First-principles data

With r2SCAN+rVV10, we obtain for CF3COOH adsorbed at the bare (-111) face of monoclinic HfO2 (adsorbed as the whole molecule, 0.76 per square nanometre) (remark: at best metastable, as a reacted form is lower in r2SCAN+rVV10; a bond of the surface opens) a shortest O_ads–Hf_surf bond distance of 2.05 Å, a shortest C_ads–O_surf bond distance of 1.40 Å, a shortest H-bond length, O-H···O, measured from the adsorbate's H to the acceptor O of 1.81 Å, a largest Δr(C–O) upon adsorption of 0.138 Å, a largest Δr(O–H) upon adsorption of 0.026 Å and a largest Δr(C–F) upon adsorption of 0.014 Å.